First-principles data

When the CoGeTe(11-1) surface [P21/c] (spin polarization neglected) is calculated with r²SCAN+rVV10, the surface energy is 1.34 J/m2. We ran DD-r²SCANH with spin-orbit coupling on K2SnCl2F2 [Pnma] and found that its calculated band gap is 6.76 eV. We ran r2SCAN on Sc2Se3 [Fddd] (temperature: 300) and found that its lattice thermal conductivity along c at 300 K by the Boltzmann equation in r2SCAN is 3.83 W/(m K). We ran HSE06 on BaCaTaN3 [C2/c] and found that its calculated band gap is 2.61 eV. We ran PBEsol on BaSrZnMoO6 [F-43m] and found that its calculated least direct gap is 2.40 eV. When Zr9S2 [P21/c] is calculated with r2SCAN, the energy of formation is -0.61 eV/atom. When the Ca2OCl2(100) surface [P21/c] is calculated with r2SCAN, the ionization energy is 6.13 eV. When Tm2CrSbO7 [Imma] is calculated with r²SCAN+U (remark: 4f moments left out; the magnetic order is undecided), the net moment is 0.27 μB/atom. When CsUO3 [Pm-3m] is calculated with r2SCAN, the net moment is 0.00 μB/atom. We ran r2SCAN on the PbLaGaTiO6(01-12) surface [R3] and found that its surface energy is 1.11 J/m2. When ordered W0.5Mo0.5S4 [P1] is calculated with r2SCAN, the electronic permittivity is 7.00. We ran optB86b-vdW on Mo2SiSe2S4 [Pc] and found that its energy of formation is -0.73 eV/atom. When CuPtO3 [C2/m] is calculated with r²SCAN+U, the bulk modulus is 203 GPa. We ran r²SCAN+D4 on TeS [P3221] and found that its volume is 29.3 Å³/atom. We ran HSE06 on KSbO3 [R-3] and found that its calculated band gap is 4.72 eV. We ran r2SCAN on Na4WO5 [P-1] and found that its calculated band gap is 3.93 eV. When ordered KTe0.5Se0.5 [Pnma] is calculated with r²SCAN with independent particles and HSE06's gap, the spread of the onset of absorption between polarisations is 0.09 eV, the electronic permittivity by independent particles is 5.80, the limiting solar efficiency of a film 500 nm thick is 4.9 % and the absorption coefficient at 589 nm is 0.00 per μm. We ran r2SCAN on Ni3Be2Zn [P4/mmm] and found that its resistivity at 300 K of a square wire 8 nm wide in r2SCAN, with any correction for spin-orbit coupling is 24.3 μΩ cm, its Drude lifetime of the electrons at 300 K in r2SCAN, with any correction for spin-orbit coupling is 29.5 fs, its phonon-limited resistivity at 77 K by Ziman's formula is 0.55 μΩ cm, its plasma energy in r2SCAN, with any correction for spin-orbit coupling is 5.50 eV, its rise of the phonon-limited resistivity with temperature at 300 K in r2SCAN, with any correction for spin-orbit coupling is 0.416 % per K and its ratio of the highest to the lowest resistivity by direction in r2SCAN, with any correction for spin-orbit coupling is 1.03. When La4Ga6O15 [Cm] is calculated with r²SCAN, for one domain at 0 K, the size of the longitudinal piezoelectric coefficient d along c is 4.1 pC/N. When GaAsHI [P3m1] is calculated with HSE06+D3, the volume is 23.7 Å³/atom. We ran r²SCAN, static, by perturbation theory on Zn2(BF4)As [C2] and found that its powder-averaged static d is 3.90 pm/V and its largest static d for like polarisations is 6.66 pm/V. When NiAs-type FeN is calculated with HSE06 (remark: relaxed again to a volume 9% larger than its try's), the highest vibration at Γ, without the longitudinal shift, in HSE06 is 609 cm⁻¹. We ran the Boltzmann equation for a metal (r²SCAN, scaled by Ziman's formula, with PBEsol's spin-orbit correction) on KAg3Au2 [P6/mmm] (spin-orbit: if heavy) and found that its phonon-limited resistivity at 77 K by Ziman's formula in r2SCAN, with any correction for spin-orbit coupling is 1.89 μΩ cm. When TiHg2 [P6/mmm] is calculated with r²SCAN+rVV10, the volume is 19.8 Å³/atom.